LAK on r2SCAN geometries run on hexagonal SiC (4H, P6₃mc) with 1.3×10²¹ Al atoms/cm³ occupying 2.78% of the C positions, ordered array of neutral impurities on quasi-cubic (k) sites, 4 nearest-neighbor Si, pure host's r2SCAN lattice, local symmetry 3m, spin-orbit coupling neglected (remark: not checked against measurements; another form is close in energy, and other methods may prefer it) finished: calculated mean energy of the third-lowest minority-spin impurity band in the gap (above the valence band edge) = 1.82 eV, calculated bottom of the third-lowest minority-spin impurity band in the gap (above the valence band edge) = 1.53 eV, calculated top of the third-lowest minority-spin impurity band in the gap (above the valence band edge) = 2.05 eV, filling of the third-lowest minority-spin impurity band in the gap = 19 %, share on Al of the third-lowest minority-spin impurity band in the gap = 20 %, share on Al's neighbors of the third-lowest minority-spin impurity band in the gap = 32 %